Within DFT-PBEsol, CsKPdBr4 in I-4m2 is found to have a bulk modulus B of 10 GPa. Within DFT-PBEsol, Ta2NbGa2 in P4/mbm is found to have a bulk modulus B of 194 GPa. CsCl-type ScRu was studied in DFT-PBEsol, where its bulk modulus B equals 157 GPa. Within DFT (LDA), Cd2MgSeTe2 in Imm2 is found to have a bulk modulus B of 47 GPa. BaYAgS3 in Cmcm was studied in PET-OMAD-S (machine-learned potential), where its bulk modulus B equals 55 GPa. Within SG4, CdIn2GeSb2As2 in Fmm2 is found to have a bulk modulus B of 51 GPa. Nb4Pt in I4/m was studied in PET-OMat-S (machine-learned potential), where its bulk modulus B equals 186 GPa. RePt3 in I4/mmm was studied in DFT-HSE06, where its bulk modulus B equals 330 GPa.